Calculated properties

1. SiH(CH2)(CH3)2 + CHF3 abstraction channel of the gas-phase SiH(CH3)3 + CF3 reaction: r2SCAN-D4//ωB97X-D3(BJ) (remark: the same calculation in ωB97M-V missed its lab check on activation energies) activation enthalpy at 298 K (from separated reactants, doublet path) 20.1 kJ/mol